First-principles data

Mo2WZr3N6 [P3m1], at 15 GPa by r2SCAN → lattice constant a 2.943 Å, lattice constant c 17.09 Å, density 9.502 g/cm³, mean distance to the nearest neighbour 2.199 Å, shortest distance from Mo to its first shell of neighbours 2.163 Å, longest distance from Mo to its first shell of neighbours 2.204 Å
MoWO4 [P-6m2], -1% biaxial strain in the (0001) plane by PBE+D3(BJ) → lattice constant a 2.795 Å, lattice constant c 10.03 Å, density 8.411 g/cm³, mean distance to the nearest neighbour 2.035 Å, shortest distance from Mo to its first shell of neighbours 2.029 Å, longest distance from Mo to its first shell of neighbours 2.029 Å
WTiTe8 [P422], -1.2% biaxial strain in the (001) plane by PBEsol → lattice constant a 6.350 Å, lattice constant c 6.785 Å, density 7.602 g/cm³, mean distance to the nearest neighbour 2.811 Å, shortest distance from W to its first shell of neighbours 2.807 Å, longest distance from W to its first shell of neighbours 2.807 Å
Ti5Te4 [I4/m] by r2SCAN → lattice constant a 10.20 Å, lattice constant c 3.755 Å, density 6.379 g/cm³, mean distance to the nearest neighbour 2.796 Å [measured: a = 10.16, c = 3.77 Å (Te4Ti5 type)]
Ti2SnSrO6 [P4/mmm], at 4 GPa by PBEsol → lattice constant a 3.875 Å, lattice constant c 7.756 Å, density 5.677 g/cm³, mean distance to the nearest neighbour 2.096 Å, shortest distance from Sr to its first shell of neighbours 2.724 Å, longest distance from Sr to its first shell of neighbours 2.740 Å
PtVTe4 [P2/m] by rVV10 → lattice constant a 5.946 Å, lattice constant b 3.935 Å, lattice constant c 6.979 Å, density 7.693 g/cm³, mean distance to the nearest neighbour 2.748 Å, β of the conventional cell 90.86 °
39R-SiC by PBE → lattice constant a 3.095 Å, lattice constant c 98.69 Å, density 3.172 g/cm³, mean distance to the nearest neighbour 1.895 Å, shortest distance from Si to another atom 1.894 Å [measured: a = 3.08, c = 83.1 Å (33R); SiC (2H wurtzite, P63mc): density 3.2 g/cm³ (single crystal, X-ray density, X-ray diffraction)]
W2Si3C5 [R3m], +1% uniaxial strain along [0001] by PBEsol → lattice constant a 3.090 Å, lattice constant c 41.04 Å, density 7.518 g/cm³, mean distance to the nearest neighbour 1.929 Å, shortest distance from C to its first shell of neighbours 1.884 Å, longest distance from C to its first shell of neighbours 2.113 Å